crystal; symmetry; case; functional; remark; result
V6RhCu; Pm-3; Pt substituting for Rh, 1 in 4; BEEF-vdW; doubtful: it includes the strain energy of another functional's geometry; substitution energy -0.37 eV
rhombohedral TiCl2; No. 160; -; PBEsol+DMFT; -; "largest lasting moment of a d shell in the paramagnet 0.021 μB; largest instantaneous moment of a d shell 1.554 μB"
Rb3CoH6; Fm-3m; (110) surface, 6.0 Å film; HISS+SOC; -; calculated smallest direct gap 3.433 eV
orthorhombic Sr2Ir4InSb3; No. 21; Ga atom occupying a Sb lattice site (4-fold site), sublattice concentration 1/9; DFT-r2SCAN; -; "lattice constant a 6.242 Å; lattice constant b 6.238 Å; lattice constant c 11.12 Å; mean distance from the doped site to its 4 nearest neighbours 2.614 Å; change in volume per atom -1.090 %"
cubic TiV2Mo; No. 216; -; AM05; -; density of states within about 0.4 eV of the Fermi level 1.613 states/eV per atom
triclinic BiSb2GaTe6; No. 1; As atom occupying a Te lattice site (site 2 of 6), sublattice concentration 1/18; rVV10; doubtful: the cells may differ in a second way, such as a distortion that only some of them made, so their differences needn't come from the stated change; density of states within about 0.4 eV of the Fermi level 0.345 states/eV per atom
hexagonal Mg4Ir2GeSi; No. 187; (11-20) face, 10.5 Å thick film; DFT-HSE06; -; work function 4.34 eV
MgSn2; P-62m; In substituting for Mg, 1 in 12; SG4; doubtful; substitution energy 0.10 eV
monoclinic TaW2MoAs6; No. 8; neutral Ta antisite on the W site (6-fold site), 30-atom supercell; DFT-PBEsol; -; density of states within about 0.4 eV of the Fermi level 0.417 states/eV per atom
triclinic Co3Cu3Al8; No. 2; neutral Cu antisite on the Al site (site 1 of 4), 28-atom supercell; SOGGA11; -; density of states within about 0.4 eV of the Fermi level 0.446 states/eV per atom
rhombohedral Th2Fe17H3; No. 166; Ta atom occupying a Th lattice site, sublattice concentration 1/4; MS-PBEl; -; "density of states within about 0.4 eV of the Fermi level 0.897 states/eV per atom; spin polarisation near the Fermi level -12.80 %; net spin moment of the cell 68.14 μB; largest spin moment on one atom 2.605 μB"
Ca3Ta3WN7Cl; Cm; middle pair; r2SCAN+SOC; -; density of states within about 0.4 eV of the Fermi level 0.201 states/eV per atom
Sr3V2AsO7; Cm; close pair; vdW-DF-cx; doubtful: it includes the strain energy of another functional's geometry; interaction energy of the pair (negative for attraction) -2.129 eV
Ta2Mo2C3; C2/m; (010) surface, 4.6 Å film; DFT-HSE06; -; work function 4.11 eV
Hf2CoNi6; -; (001) film, about 12 Å thick (on the ordered crystal's own axes), with Pt for the outermost Ni; WC; -; work function 5.30 eV
trigonal In5GaSe4S2; No. 156; Cl atom occupying a S lattice site (site 2 of 2), sublattice concentration 1/6; BEEF-vdW; doubtful: it includes the strain energy of another functional's geometry; substitution energy 0.64 eV
Pd; -; substitutional W atom, sublattice concentration 1/27; DFT-r2SCAN; -; substitution energy -1.34 eV
orthorhombic WSnS3Te; No. 44; -; PET-OMAD-S (machine-learned potential); -; "shear modulus (Hill average) 17.50 GPa; Young's modulus (Hill average) 42.78 GPa; Poisson's ratio (Hill average) 0.222; longitudinal speed of sound in a polycrystal 2.911 km/s; transverse speed of sound in a polycrystal 1.740 km/s; elastic Debye temperature 195.5 K"
tetragonal Pb4CdS5; No. 87; (001) face, 5.9 Å thick film; DFT-PBEsol; -; surface energy 0.19 J/m²
monoclinic SnB2O3F2; No. 8; -; r2SCAN+rVV10; -; volume 10.2 Å³ per atom
orthorhombic FePt2Ni5; No. 65; neutral Ni vacancy (site 3 of 3), relative to the pure elements, supercell of 32 atoms; rev-vdW-DF2; doubtful: it includes the strain energy of another functional's geometry; defect formation energy 1.01 eV
hexagonal KAuCl2; No. 194; -; DFT-r2SCAN; -; "lattice constant a 4.866 Å; lattice constant c 14.63 Å"
tetragonal NbPd12Sn3; No. 123; As atom occupying a Sn lattice site (site 2 of 2), sublattice concentration 1/6; DFT-HSE06; doubtful: it includes the strain energy of another functional's geometry; substitution energy 1.53 eV
Ni3AsS; -; (010) slab, approximately 13 Å thick, indexed in the ordered unit cell, with Te on the outermost S sites; DFT-HSE06; -; density of states within about 0.2 eV of the Fermi level 0.451 states/eV per atom